Calculations on C-for-N substitution at the Σ = 5 (210)[001] symmetric tilt GB in rock-salt-structured TiN (most stable site, one solute atom per 0.80 nm²) with r2SCAN meta-GGA yield a shortest C-Ti distance from the solute of 2.09 Å, a Bader charge of the C solute of -2.03 e and a Voronoi volume of the C solute of 9.4 Å³.